Calculated properties

With vdW-DF-C09, we obtain for monoclinic GaK3H2F4 (space group C2/m) (remark: doubtful: it includes the strain energy of another functional's geometry) a formation energy per atom of -2.15 eV per atom.
With PET-OMAD-S (machine-learned potential), we obtain for orthorhombic Bi2ScGa (space group Ama2) a formation energy per atom of -0.14 eV per atom.
With LDA, we obtain for trigonal Al5ZrC4 (space group P3m1) a formation energy per atom of 0.07 eV per atom.
With r2SCAN-L, we obtain for TaMoCo10 (space group R-3) (remark: doubtful: it includes the strain energy of another functional's geometry) a formation energy per atom of 0.07 eV per atom.